Simulation summary

* Si3Ge in the P-4m2 structure with 1.04% substitution of Si by N (3.8×10²⁰ cm⁻³), ordered alloy, neutral dopants in periodic images, 4 Si neighbours, cell of undoped host at r2SCAN, Cs, no SOC: LAK on r²SCAN geometries (remark: not checked against measurements; another form is close in energy, and other methods may prefer it) energy of the conduction valley at 0.33 along Γ→Z above the CBM, undoped host 0.156 eV